compound; symmetry; method; cell volume per atom [Å³/atom]
Br5 Cs2 F1 Fe1 Rb1; No. 8; r²SCAN+U; 34
Cr4 Li1 Mg2 Sc1 Si4; No. 129; r²SCAN; 17